| compound | space group | case | functional | remark | highest zone-center phonon frequency [cm-1] |
|---|---|---|---|---|---|
| cubic hafnium platinum silicide HfPtSi | F-43m, #216 | P = 2.5 GPa | r2SCAN | without LO-TO splitting | 269 |